According to transition-state theory on r²SCAN+rVV10, the reaction Fe(CO)5 → Fe(CO)4* + CO (neutral ligand's displacement) on OH-terminated α-cristobalite SiO₂(101), 4.9 single SiOH/nm² (surface supercell of 1.63 nm²) (remark: not checked against measurements) has a log k (base 10, s⁻¹) referenced to the adsorbed state, T = 300 °C of -0.8 and a log k (base 10, s⁻¹) referenced to the adsorbed state, T = 400 °C of 1.3.